Simulation summary

compound	space group	case	method	remark	result
orthorhombic Ta2WCN2(010)	Amm2	4.4 Å thick layer	PBEsol	-	mean distance to the nearest neighbour 2.107 Å; distance between the film's outermost nuclei 2.745 Å; shortest distance between two atoms 2.080 Å
RhCo	P-6m2	(11-20) surface, 3.9 Å film	PBEsol	-	mean distance to the nearest neighbour 2.376 Å; distance between the film's outermost nuclei 2.549 Å; shortest distance between two atoms 2.211 Å
monoclinic Mo2ReS3Se3	Cm	2D form, 1L	r2SCAN+D3(BJ)	-	mean distance to the nearest neighbour 2.425 Å; height between the outermost atoms 3.342 Å; lattice constant a 3.307 Å; lattice constant b 16.87 Å
palladium(001)	-	11.6 Å thick layer	PBEsol	-	mean distance to the nearest neighbour 2.723 Å; distance between the film's outermost nuclei 9.605 Å; shortest distance between two atoms 2.717 Å
triclinic copper(II) metavanadate(100)	-	6.7 Å thick layer	LDA	-	mean distance to the nearest neighbour 1.714 Å; distance between the film's outermost nuclei 5.502 Å; shortest distance between two atoms 1.648 Å
trigonal In2NP(11-20)	P3m1	5.7 Å thick layer	PBEsol	-	mean distance to the nearest neighbour 2.213 Å; distance between the film's outermost nuclei 4.671 Å; shortest distance between two atoms 2.070 Å
trigonal ordered ZnSe0.5S0.5(11-20)	P3m1	7.8 Å thick layer	r2SCAN	-	mean distance to the nearest neighbour 2.320 Å; distance between the film's outermost nuclei 6.391 Å; shortest distance between two atoms 2.239 Å
Na2TaNbO6	R3m	-	PBEsol	doubtful	mean distance to the nearest neighbour 2.040 Å
CrB-type niobium monoboride(001)	-	6.3 Å thick layer	PBE	-	mean distance to the nearest neighbour 2.050 Å; distance between the film's outermost nuclei 4.632 Å; shortest distance between two atoms 1.776 Å
ordered CrI2.5Br0.5	-	2D form	PBEsol	-	mean distance to the nearest neighbour 2.615 Å; height between the outermost atoms 3.149 Å; lattice constant a 6.804 Å; lattice constant b 11.55 Å; mean distance from I to its 2 nearest neighbours 2.685 Å; mean distance from Br to its 2 nearest neighbours 2.500 Å
tetragonal NiFe(100)	P4/nmm	7.5 Å thick layer	PBE	-	mean distance to the nearest neighbour 2.411 Å; distance between the film's outermost nuclei 6.074 Å; shortest distance between two atoms 2.373 Å
D019 Ti3In	P63/mmc	(0001) surface, 7.1 Å film	PBEsol	-	mean distance to the nearest neighbour 2.849 Å; distance between the film's outermost nuclei 5.035 Å; shortest distance between two atoms 2.830 Å